Computed values

| crystal | symmetry | system | functional | remark | formation energy E_f [eV] |
|---|---|---|---|---|---|
| VPdS2 | P-6m2, No. 187 | neutral Pd vacancy, 36-atom host supercell, chemical potentials taken from the elemental phases | DFT-PBEsol | - | 1.2 |
| HfZr2Pd | P4/mmm, No. 123 | neutral interstitial Hf, 32-atom host supercell, chemical potentials taken from the elemental phases | vdW-DF-cx | doubtful: it includes the strain energy of another functional's geometry | 3.7 |
| Pb4Se3Te | Cmmm | neutral Pb interstitial, 32-atom cell, from the pure elements | optB88-vdW | - | 2.4 |
| Rb2LiAlH6 | P-3m1, No. 164 | neutral F interstitial, 60-atom host supercell, chemical potentials taken from the elemental phases | BEEF-vdW | doubtful: it includes the strain energy of another functional's geometry | -3.2 |